First-principles data

| Crystal | Space group | Case | Functional | Remark | Result |
|---|---|---|---|---|---|
| monoclinic Sb₂N₄Se₃S | Cm | - | rVV10 | doubtful: the cell may not be fully relaxed | highest phonon frequency at q = 0 for the cell used in the calculation 2305 cm-1 |
| rhombohedral AlIn₃P₃As | R3m | - | r²SCAN | - | volume 25 Å^3/atom |
| AuGaSeTe | Cc | - | PBEsol | - | formation enthalpy -0.2 eV per atom |
| tetragonal cobalt diantimonide | I4/mcm | - | PBEsol+SOC | - | average DOS within approximately ±0.2 eV of the Fermi level 0.870 states/eV per atom |
| cubic CdPd₇ | Fm3̄m | - | PBEsol | - | bulk modulus 186 GPa |
| trigonal GeSi₅ | P3m1 | at 0.5 gigapascals | TASK | - | computed minimum direct energy gap 2.258 eV |
| rhombohedral Mn₃BeO₆ | R3 | - | HSE06 | - | formation enthalpy -1.9 eV per atom |
| RbKTl2In4Te4 | C2/m | on the lattice of RbKTl2Au4Te4 | SevenNet-l3i5 (machine-learned potential) | without LO-TO splitting | highest Γ-point phonon frequency 159 cm-1 |
| ZrAgCd2 | P4/mmm | - | r²SCAN | - | volume 20 Å^3/atom |
| tetragonal CuHfSc₂ | P4/mmm | - | r²SCAN | - | lowest zone-center optical phonon frequency (negative if imaginary) 100.2 cm-1 |
| monoclinic Na₂TeBr₄I₂ | C2/m | - | PBEsol | - | lowest zone-center optical phonon frequency (negative if imaginary) 23.45 cm-1; relative permittivity εr (electronic contribution, averaged over directions) 5.134; mean long-wavelength refractive index 2.266 |
| cubic SnAgTi | F4̄3m | - | PET-OMat-S (machine-learned potential) | not the ground state | volume 21 Å^3/atom |
| cubic ordered Sn₀.₁₂₅Si₀.₈₇₅ | P4̄3m | - | PBEsol | - | highest phonon frequency at q = 0 for the cell used in the calculation 475.9 cm-1; enthalpy of mixing ΔH_mix with respect to pure Fd3̄m silicon and Fd3̄m tin 73.01 meV/atom |
| tetragonal In₂AgCuS₄ | I4̄ | - | LDA | - | lowest zone-center optical phonon frequency (negative if imaginary) 50.26 cm-1 |
| orthorhombic Ga₂AlMo₃Sb₃ | Fmm2 | - | optB86b-vdW | - | average DOS within approximately ±0.2 eV of the Fermi level 0.156 states/eV per atom |
| tetragonal SnHf₂Sb₃ | P4̄m2 | +0.75% (100) biaxial strain | HISS | - | average DOS within approximately ±0.2 eV of the Fermi level 0.318 states/eV per atom; strain energy 1.469 meV/atom; avg. in-plane stress (+ = tension) 1.248 GPa |
| trigonal Sr₃OS₂ | P3̄m1 | - | SevenNet-0 (machine-learned potential) | without LO-TO splitting | highest Γ-point phonon frequency 299 cm-1 |
| monoclinic In₂TeS₄ | C2/m | - | r2SCAN+D3(BJ) | - | formation enthalpy -0.5 eV per atom |
| tetragonal Ga₅IrTa | P4/mmm | constrained to the ZrIrGa₅ lattice | BEEF-vdW | - | average DOS within approximately ±0.2 eV of the Fermi level 0.453 states/eV per atom |
| Sc2InO | R-3m | - | TM | - | computed E_gap 0.0 eV |
| 2H-AlAuO₂ | P6₃/mmc | - | r²SCAN | - | computed minimum direct energy gap 2.176 eV |
| tetragonal AlCu₆Zr | P4/mmm | - | HSE06 | - | computed E_gap 0.0 eV |
| hexagonal ZnGaNi₂ | P6₃/mmc | - | PBEsol | without LO-TO splitting | highest Γ-point phonon frequency 276 cm-1 |
| rhombohedral Ga₂In₃P₄Sb | R3m | under biaxial strain of +1.6% in the (0001) plane, other dimensions fixed | PBEsol | without LO-TO splitting | highest Γ-point phonon frequency 343 cm-1 |